At the rev-vdW-DF2 level, an adatom of H on free-standing monolayer MoS2 (2H) under 2% biaxial tension (remark: not checked against measurements) shows a neutral defect formation energy referenced to H2 gas of 1.56 eV. At the HSE06 level, Hf_Mo defect in a free-standing 2H-MoTe2 monolayer (remark: not checked against measurements) shows a neutral-state formation energy with hcp hafnium and body-centred cubic molybdenum as the reference phases of -0.73 eV. According to r2SCAN+rVV10, Cu_W defect in a free-standing 2H-WSe2 monolayer (remark: not checked against measurements) has a neutral formation energy relative to fcc Cu and bcc W of 4.59 eV. At the rev-vdW-DF2 level, a vacancy of S beside a vacancy of S across the layer in free-standing monolayer 1T-SnS2 (remark: depends on the cell's size; not checked against measurements) shows a formation energy in the 0 charge state from α-S of 1.99 eV, a defect formation energy in the neutral charge state, Sn-rich limit of 0.88 eV and a defect formation energy in the neutral charge state, S-rich limit of 1.99 eV. At the HSE06 level, O at the P site of monolayer black phosphorus (free-standing) (remark: not checked against measurements) shows a formation energy when neutral (from O2 gas and black P) of -0.58 eV and a formation energy when neutral (with P from the monolayer itself and the rest from the elements) of -0.57 eV. At the HSE06 level, vanadium on W's site beside C on S's site in free-standing monolayer 2H-WS2 (remark: a hybrid suits the metal reservoir poorly; a lower bound, as the guest's own compounds aren't counted; not checked against measurements) shows a formation energy when neutral (W-rich, with V from bcc V and C from graphite) of 2.35 eV and a formation energy when neutral (S-rich, with V from bcc V and C from graphite) of 0.98 eV. According to r2SCAN+rVV10, Sb substituting for Se in free-standing monolayer 1T-PtSe2 (remark: not checked against measurements) has an E_f^0 referenced to solid antimony and solid selenium of 1.11 eV. According to rev-vdW-DF2, In_B next to an adsorbed H atom in freestanding single-layer h-BN (remark: depends on the cell's size; not checked against measurements) has a formation energy when neutral (from solid In, H2 gas and α-B) of 5.39 eV.